Simulation summary

TaVFe4 (F-43m), Ni substituting for Fe, 1 in 16
functional: DFT-r2SCAN
remark: doubtful
cell spin magnetic moment: 37.91 Bohr magnetons

BZO (Imma), Bi incorporated on the Zr sublattice (Bi$_\text{Zr}$), site fraction 1/8
functional: BLYP
remark: doubtful
cell spin magnetic moment: 0.111 Bohr magnetons
maximum local spin moment: 0.015 Bohr magnetons

C2 N4 Si1 (Pn-3m), Cd incorporated on the Si sublattice (Cd$_\text{Si}$), site fraction 1/4
functional: DFT (LDA)
cell spin magnetic moment: 1.926 Bohr magnetons
maximum local spin moment: 0.340 Bohr magnetons

Cs2Rb2HgBi2 (R-3m), Sn substituting for Bi, 1 in 8
functional: DFT-PBEsol
cell spin magnetic moment: 1 Bohr magnetons
maximum local spin moment: 0.185 Bohr magnetons

SrLa2ZrO6 (R3), Ta substituting for Zr, 1 in 4
functional: AM05+U
cell spin magnetic moment: 0.999 Bohr magnetons
maximum local spin moment: 0.428 Bohr magnetons

ordered In$_{0.5}$Al$_{0.5}$As$_{0.5}$Sb$_{0.5}$ (P3m1), Mg incorporated on the In sublattice (Mg$_\text{In}$) (next to 1 As and 3 Sb), site fraction 1/8
functional: DFT (LDA)
remark: doubtful
cell spin magnetic moment: 0.003 Bohr magnetons
maximum local spin moment: 0.001 Bohr magnetons

B-tantalum(V) oxide, Zn incorporated on the Ta sublattice (Zn$_\text{Ta}$), site fraction 1/12
functional: r2SCAN+D3(BJ)
cell spin magnetic moment: 3 Bohr magnetons
maximum local spin moment: 1.077 Bohr magnetons

Ba4 Br4 Ge1 (C2/m), neutral Ba vacancy (V$_\text{Ba}$) (next to 5 Br and 1 Ge), supercell size: 27 atoms
functional: DFT-r2SCAN
remark: doubtful: the moment doesn't fit the electron count, so bands are partly filled on this k-mesh
cell spin magnetic moment: 1 Bohr magnetons
maximum local spin moment: 0.518 Bohr magnetons

MoSi2-type Ti$_{2}$Pd, Mn incorporated on the Ti sublattice (Mn$_\text{Ti}$), site fraction 1/18
functional: DFT-r2SCAN
remark: doubtful
cell spin magnetic moment: 2.3 Bohr magnetons

Cl2 Cs2 I2 Sn1 (I4/mmm), neutral Sn on the I site (Sn$_\text{I}$), supercell size: 35 atoms
functional: mTASK
cell spin magnetic moment: 3 Bohr magnetons
maximum local spin moment: 1.043 Bohr magnetons

Ba2 Pb1 Se4 Sr1 (P2/m), neutral Pb on the Se site (Pb$_\text{Se}$) (next to 3 Ba, 2 Pb and 1 Sr), supercell size: 32 atoms
functional: DFT-r2SCAN
cell spin magnetic moment: 2 Bohr magnetons
maximum local spin moment: 0.710 Bohr magnetons

Cd1 Na2 Sn1 Te4 (I-4), Bi incorporated on the Sn sublattice (Bi$_\text{Sn}$), site fraction 1/4
functional: DFT-r2SCAN
cell spin magnetic moment: 1 Bohr magnetons
maximum local spin moment: 0.129 Bohr magnetons